Calculated properties

AuPSr (#198) | r2SCAN | calculated minimum vertical band gap 1.101 eV
MgCdS2 (Pmc21), (010) surface, 21.1 Å film | LDA (VWN) | calculated minimum vertical band gap 2.005 eV